Computed values

According to a collision-limit estimate on ωB97M-V//PBE0-D3(BJ), the gas-phase reaction MoCl3(NH2)2 → MoCl2(NH2)2 + Cl (remark: not checked against measurements) has a maximum possible log10 k∞ at 200 °C, k∞ in s⁻¹ of -11.9, a maximum possible log10 k∞ at 300 °C, k∞ in s⁻¹ of -6.7 and a maximum possible log10 k∞ at 400 °C, k∞ in s⁻¹ of -3.0.

According to HSE06 hybrid DFT, an O atom (bonded to 2 Si at 1.61 to 1.62 Å with an angle of 140°; 6.2 Å into the amorphous SiO2 from the interface) in a stack of amorphous SiO$_{2}$ on the (010) surface of β-Ga$_{2}$O$_{3}$ (remark: one small model of the interface) has an O IAO charge (ground state) of -0.92 e.

According to ωB97M-V//ωB97X-D3(BJ), the gas-phase dissociation BCl2(OPh)⁻ → BCl2 + OPh⁻ (remark: not checked against measurements) has a dissociation energy D_0 of 2.82 eV.

At the PBE0-D3(BJ)//ωB97X-D3(BJ) level, the gas-phase dissociation MoCl(PMe3) → MoCl + PMe3 (remark: not checked against measurements) shows a bond dissociation energy (BDE) at 0 K of 1.75 eV.